Calculated properties

Rb2CuAuBr2Cl4 [I4/mmm] / r²SCAN+rVV10 shifted to the HSE06 gap / onset of direct absorption at 10 per μm: 0.72 eV / efficiency of an ideal solar cell 0.5 μm thick by direct absorption: 17.3 %